DFT-PBEsol gives the (1 0 0) facet of monoclinic Al1 Au6 Pd2 (#12) (21.1 Å film) a DOS within ~0.2 eV of EF of 0.316 states/eV per atom.
SevenNet-0 (machine-learned potential) predicts that the (101̄0) facet of rhombohedral Ca1 Mg1 Sc2 Zn4 (#166) (6.8 Å film) has a specific surface energy of 0.98 J/m².
DFT-r2SCAN gives a neutral vacant Pt site (next to 8 Pt, 2 Sb and 2 Zn) in tetragonal Pt6 Sb1 Zn1 (#123) (32-atom cell) a DOS within ~0.4 eV of EF of 0.473 states/eV per atom.
MN15 gives Ge replacing O in ilmenite magnesium titanate (1 in 24) (remark: doubtful) a calculated widest band gap in the vicinity of the Fermi level of 3.428 eV. In experiments on undoped MgTiO3 (R-3), the band gap is 3.7 eV (298 K).